At the GGA-PBEsol level, α-PbO2 (Pbcn) (+1% isotropic strain within the (100) plane) shows a largest Pb–ligand distance in the first coordination shell of 2.237 Å and a lattice strain perpendicular to the (100) planes of -1.163 %.